First-principles data

At the r²SCAN+rVV10 level, the interface between Cr(110) and KBr(001) (remark: this method failed a lab check: a work of adhesion's change between two substrates) shows an interfacial work of separation of 0.470 J m-2, a metal–substrate work of adhesion Wa (not exceeding 2σ_metal) of 0.475 J m-2 and an equilibrium contact angle of 148 deg. At the r²SCAN+rVV10 level, a ZrO2(001) (P42/nmc)/Mg3NF3(100) (Pm-3m) stack shows an interfacial work of separation of 1.03 J m-2, a shortest film–substrate distance of 2.01 Å and a dipole-induced potential shift at the interface of 0.532 eV. According to r²SCAN+rVV10, a Na(110) (Im-3m)/RhTe(10-10) (P63/mmc) stack has an interfacial work of separation of 1.31 J m-2, a shortest film–substrate distance of 3.01 Å and a ΔΦ (Na relative to RhTe) of -1.88 eV. At the r²SCAN+rVV10 level, a LuNbO4(110) (C2/c)/Ca4As2O(001) (I4/mmm) stack shows an interfacial work of separation of 1.23 J m-2, a shortest film–substrate distance of 2.23 Å and a dipole-induced potential shift at the interface of -1.35 eV. According to r²SCAN+rVV10, a Ni(100) (Fm-3m)/NaTmS2(10-14) (R-3m) stack (remark: this method failed a lab check: work of separation) has an interfacial work of separation of 1.65 J m-2. According to r²SCAN+rVV10, a CaZn2As2(0001) (P-3m1)/MoTe2(0001) (P63/mmc) stack has an interfacial work of separation of 0.381 J m-2, a shortest film–substrate distance of 3.26 Å and a dipole-induced potential shift at the interface of 0.284 eV. According to r²SCAN+rVV10, P6222 NbGe2(0001) on Fm-3m Au(111) has an interfacial work of separation of 2.50 J m-2, a shortest film–substrate distance of 2.56 Å and a ΔΦ (NbGe2 relative to Au) of -0.884 eV. At the r²SCAN+rVV10 level, a Pm(0001) (P63/mmc)/Au(111) (Fm-3m) stack shows an interfacial work of separation of 3.20 J m-2, a shortest film–substrate distance of 2.75 Å and a ΔΦ (Pm relative to Au) of -1.91 eV. According to r²SCAN+rVV10, a Bi2TeO6(010) (Cmce)/Ar(100) (Fm-3m) stack has an interfacial work of separation of 0.157 J m-2, a shortest film–substrate distance of 3.35 Å and a dipole-induced potential shift at the interface of 0.337 eV. According to r²SCAN+rVV10, a Mo3B2(201) (P4/mbm)/PbS(110) (Fm-3m) stack (remark: this method failed a lab check: work of separation) has an interfacial work of separation of 2.05 J m-2. At the r²SCAN+rVV10 level, F-43m ZnTe(100) on R-3c TeO3(12-32) shows an interfacial work of separation of 1.25 J m-2, a shortest film–substrate distance of 1.87 Å and a dipole-induced potential shift at the interface of -1.68 eV. According to r²SCAN+rVV10, a CdS(10-10) (P63mc)/AgCd2GaS4(010) (Pmn21) stack has an interfacial work of separation of 1.07 J m-2, a shortest film–substrate distance of 2.52 Å and a dipole-induced potential shift at the interface of -0.132 eV. At the r²SCAN+rVV10 level, R-3m B13C2(0001) on P63/mmc Ru(0001) shows an interfacial work of separation of 4.67 J m-2, a shortest film–substrate distance of 2.06 Å and a ΔΦ (B13C2 relative to Ru) of -0.00873 eV. According to r²SCAN+rVV10, a La2Zr2O7(110) (Fd-3m)/CuGaS2(110) (I-42d) stack has an interfacial work of separation of 0.780 J m-2, a shortest film–substrate distance of 1.86 Å and a dipole-induced potential shift at the interface of -1.53 eV. At the r²SCAN+rVV10 level, a Zr9S2(001) (I41/amd)/Ca2ZnN2(001) (I4/mmm) stack (remark: this method failed a lab check: work of separation) shows an interfacial work of separation of 2.21 J m-2. At the r²SCAN+rVV10 level, Pnnm RuSb2(101) on P42/mnm SnO2(100), fit 2 shows an interfacial work of separation of 1.25 J m-2, a shortest film–substrate distance of 2.02 Å and a dipole-induced potential shift at the interface of -0.966 eV. According to r²SCAN+rVV10, a Ca2SiO4(010) (Pnma)/ZrO2(100) (P42/nmc) stack has an interfacial work of separation of 1.63 J m-2, a shortest film–substrate distance of 2.05 Å and a dipole-induced potential shift at the interface of -1.30 eV. According to r²SCAN+rVV10, Bi(0001) on YF3(111) (β-YF3 structure) (remark: this method failed a lab check: a work of adhesion's change between two substrates) has an interfacial work of separation of 0.280 J m-2, a metal–substrate work of adhesion Wa (not exceeding 2σ_metal) of 0.282 J m-2 and an equilibrium contact angle of 95.4 deg. At the r²SCAN+rVV10 level, a Mg(0001) (P63/mmc)/TaNi2(001) (I4/mmm) stack, fit 3 shows an interfacial work of separation of 3.13 J m-2, a shortest film–substrate distance of 2.42 Å and a ΔΦ (Mg relative to TaNi2) of -1.35 eV. At the r²SCAN+rVV10 level, P63/mmc BN(0001) on I41/a BaAu2O4(110) shows an interfacial work of separation of 0.520 J m-2, a shortest film–substrate distance of 2.92 Å and a dipole-induced potential shift at the interface of -0.433 eV. At the r²SCAN+rVV10 level, a Hf(0001) (P63/mmc)/Th3N4(0001) (R-3m) stack (remark: this method failed a lab check: work of separation) shows an interfacial work of separation of 3.04 J m-2. According to r²SCAN+rVV10, a NbSe2(0001) (P63/mmc)/InSe(0001) (P63/mmc) stack (remark: this method failed a lab check: work of separation) has an interfacial work of separation of 0.273 J m-2. According to r²SCAN+rVV10, a LiTl(110) (Pm-3m)/Hf2Si(211) (I4/mcm) stack has an interfacial work of separation of 1.97 J m-2, a shortest film–substrate distance of 2.61 Å and a ΔΦ (LiTl relative to Hf2Si) of -0.475 eV. According to r²SCAN+rVV10, a LaPt2(111) (Fd-3m)/Zr2InN(0001) (P63/mmc) stack has an interfacial work of separation of 3.35 J m-2, a shortest film–substrate distance of 2.79 Å and a ΔΦ (LaPt2 relative to Zr2InN) of -2.19 eV.